DFT results

ludlockite Fe<sub>4</sub>PbAs<sub>10</sub>O<sub>22</sub> (-0.5% equibiaxial strain in (001)) was studied in DFT (LDA) (remark: not the ground state), where its net spin moment equals 0.54 μ_B/atom. Within DFT-PBEsol, Mn3Pd4In (I4/mmm) (at 4 GPa) (remark: not the ground state) is found to have a ΔV/V<sub>0</sub> of -2.555 %. Within rev-vdW-DF2, anorpiment (As2S3) (P-1) is found to have a hole effective mass (harmonic mean over directions) of 1.253 m_0 and a median energy of optical transitions of 4.468 eV. MgK<sub>2</sub>Br<sub>2</sub>Cl<sub>2</sub> (I4/mmm, #139) was studied in DFT-PBEsol (remark: without LO-TO splitting), where its ω<sub>max</sub>(Γ) equals 299 cm⁻¹. C14H10In2Cl4O4 (P-1) was studied in r²SCAN+D3(BJ), where its calculated density equals 2.331 g/cc, its average nearest-neighbor distance equals 1.354 angstrom, its a-axis length equals 6.734 angstrom, its cell parameter along the b axis equals 8.696 angstrom, its c lattice constant equals 8.699 angstrom and its mean distance between the indium site and the 2 closest atoms equals 2.288 angstrom. Al<sub>4</sub>CuPtCaSr (C2, #5) (C2-ordered) was studied in PET-OMAD-S (machine-learned potential), where its E<sub>f</sub> equals -0.55 eV atom⁻¹. Rb<sub>2</sub>I<sub>3</sub>BrF<sub>2</sub> (I4mm, #107) was studied in DFT-PBEsol, where its calculated E<sub>gap</sub> equals 0.94 eV. AlSiSb (P3m1) (+3% biaxial strain in the (11-20) plane, other dimensions held) was studied in DFT-HSE06, where its calculated direct band gap equals 0.357 eV. Within DFT (LDA), TaSi<sub>5</sub>CGe<sub>5</sub> (P3m1, #156) is found to have an electronic DOS in a window of about ±0.4 eV centered on the Fermi energy of 0.392 states/eV per atom. RbHfBr3 (P63/mmc) was studied in SevenNet-0 (machine-learned potential), where its bulk modulus K equals 15 GPa. PbSrH<sub>2</sub>O<sub>2</sub>ClBr (P3m1, #156) (+1.6% [11-20] uniaxial strain) was studied in HSE06+BSE, where its refractive index at 589 nm including excitonic effects equals 2.128. Within DFT (LDA), RhCrCoSe<sub>4</sub> (Cm, #8) (spin spiral with a rotation angle of 120°) is found to have a net spin moment of 0.00 μ_B/atom.